compound & symmetry & functional & remark & result \\
\hline
Ag$_2$SbTe$_5$ & P-1 & r2SCAN+rVV10 & - & electric field gradient (EFG) V$_{zz}$ at antimony nuclei 6.75 ×10²¹ V/m²; asymmetry parameter η of the Sb EFG tensor 0.04; abs(C$_Q$) for Sb 88.6 MHz; highest Sb NQR frequency 26.6 MHz \\
Y-Ta-Pd-Sn compound YTaPd$_2$Sn$_2$ & Pmn2$_1$ & DFT-r2SCAN & - & hole mass along the b-axis 0.47 m0; hole effective mass along the c axis 0.78 m0; hole effective mass along a 1.9 m0 \\
CaMg$_{14}$FeO$_{16}$ (calcium magnesium iron oxide) & Pmmm & r2SCAN+U & - & single-crystal elastic constant C44 141 GPa; single-crystal elastic constant C55 131 GPa; single-crystal elastic constant C66 137 GPa \\
Hf2ON2 & P1 & DFT-r2SCAN & - & formation enthalpy -2.46 eV per atom \\
Ca-Au-Al compound CaAu$_9$Al$_2$ & I4$_1$/amd & DFT-r2SCAN & - & formation enthalpy -0.36 eV per atom \\
Lu$_3$PO$_3$ & C2/m & DFT-r2SCAN & - & per-atom electron population of the occupied O(2p) states 4.9; VBM-referenced center of mass of the occupied O 2p partial DOS -5.19 eV \\
Rb$_3$CePu$_3$S$_8$ (rubidium cerium plutonium sulfide) & R-3m & DFT-HSE06 & - & calculated min. direct gap 1.07 eV \\
Y$_4$NiMn$_3$O$_{12}$ (yttrium nickel manganese oxide) & P-1 & r2SCAN+U & Some of its fitted couplings may be false, so none of these values can be relied on & Curie temperature (Tc) 200 K; magnetic transition temperature (MFA) 307 K; T$_{CW}$ 302 K; magnon bandwidth 88 meV; spin-wave exchange stiffness D 99 meV Å²; exchange stiffness A 2.3 pJ/m \\
Ra$_2$GdBiO$_6$ (radium gadolinium bismuth oxide) & R-3 & DFT-HSE06 & - & calculated min. direct gap 3.61 eV; calculated band gap including spin-orbit coupling 3.48 eV \\
CsScIn$_2$I$_6$ (cesium scandium indium iodide) & R3 & r2SCAN+rVV10 & - & average Bader volume of Cs 42.1 Å³; average Bader volume of Sc 11.7 Å³; average Bader volume of In 31.4 Å³; average Bader volume of I 53.1 Å³ \\
Y-Cu-Al compound Y$_5$Cu$_4$Al & P4/mmm & DFT-r2SCAN & - & 4d-projected local density of states at the Fermi level per eV per yttrium atom 0.82; 3d-projected local density of states at the Fermi level per eV per copper atom 0.10; 3p-projected local density of states at the Fermi level per eV per aluminum atom 0.36 \\
CrSn(PO$_4$)$_2$ & P2$_1$/m & r2SCAN+U & - & calculated min. direct gap 0.62 eV; calculated band gap including spin-orbit coupling 0.62 eV \\
Au$_2$AgSb (gold silver antimonide) & Pmc2$_1$ & DFT-r2SCAN & - & plasma energy ħω_p 6.06 eV; root-mean-square Fermi velocity 9.23 ×10⁵ m/s; ρ$_0$ × λ 13.2 ×10⁻¹⁶ Ω m²; minimum plasma energy ħω_p 5.93 eV; largest principal value of ω$_p$ 6.21 eV; figure of merit ρλ along the optimal transport axis 12.8 ×10⁻¹⁶ Ω m² \\
LaFe2Co2B & Cmm2 & DFT-r2SCAN & - & electric field gradient (EFG) V$_{zz}$ at boron nuclei -0.08 ×10²¹ V/m²; asymmetry parameter η of the B EFG tensor 0.11; abs(C$_Q$) for B 0.075 MHz; highest B NQR frequency 0.038 MHz \\
Y$_3$Ni$_2$Rh$_2$Si$_4$ (yttrium nickel rhodium silicide) & Immm & DFT-r2SCAN & - & bare intraband plasma frequency ħω_p 3.23 eV; lowest principal unscreened plasma frequency 2.90 eV; lowest plasmon energy 16.63 eV; −ε$_1$/ε$_2$ at 633 nm 0.11; solar absorptance at zero transmittance 45 %; light transmittance τ$_v$ of a 10 nm layer 35 % \\
Sc3Mn2Ge3 & P63/mcm & DFT-r2SCAN & - & atomic volume 17.9 Å^3/atom \\